* breaking of the Ge-H bond by aqueous OH⁻ in germanium modeled as the cluster GeH(GeH$_3$)F-H, 3 additional explicit water molecules, 1 M etchant, associative mechanism: ωB97M-V/SMD//B3LYP-D4 (remark: this method missed its lab check; no saddle was found, so a constrained structure stands in for it) electronic energy of the first transition state (Ge-O bond formation) relative to the separated reactants -21.6 kJ mol⁻¹, relative electronic energy of TS2 (Ge-H scission, separated reactants as zero) 35.5 kJ mol⁻¹
* MoCpCl adsorbed on Mo(110): optB88-vdW//rev-vdW-DF2 (remark: the same calculation in rev-vdW-DF2 missed its lab check) ΔE$_{form}$ (ref. Mo(s), CH$_4$(g), HCl(g), H$_2$(g)) 2.49 eV